{"formula": "orthorhombic Au2BaGeS4", "sg": "Pban", "case": "start: r²SCAN", "xc": "derived from DFT (r²SCAN)", "band gap of the r2SCAN starting point for G0W0 [eV]": 1.88}
{"formula": "BiNiO3", "sg": "P-1", "case": "start: r²SCAN", "xc": "DFT (r²SCAN)", "band gap of the r2SCAN starting point for G0W0 [eV]": 0.61}
{"formula": "cubic TiGeF6", "sg": "P213", "case": "start: r²SCAN", "xc": "derived from DFT (r²SCAN)", "band gap of the r2SCAN starting point for G0W0 [eV]": 3.84}
{"formula": "AcS2", "sg": "Pnma", "xc": "derived from DFT (r²SCAN)", "band gap of the r2SCAN starting point for G0W0 [eV]": 1.30}